La<sub>3</sub>AlO (space group Pm-3m, No. 221), point defect Vac<sub>La</sub><sup>0</sup>, 40-atom cell, from the pure elements; PBEsol (remark: doubtful); formation enthalpy: 1.90 eV
Y8Sn5Bi (space group I-4), neutral H interstitial, 28-atom cell, from the pure elements; HSE06 (remark: doubtful: it includes the strain energy of another functional's geometry); formation enthalpy: -0.41 eV
Ag2HfCl6, neutral Hf vacancy in a sheet, 36-atom cell, from the pure elements; PBEsol; formation enthalpy: 9.39 eV
TiCu<sub>6</sub>Al<sub>6</sub> (space group C2/m, No. 12), point defect Cu<sub>Al</sub><sup>0</sup> (site 1 of 3), 26-atom cell, from the pure elements; HSE06 (remark: doubtful: it includes the strain energy of another functional's geometry); formation enthalpy: 0.71 eV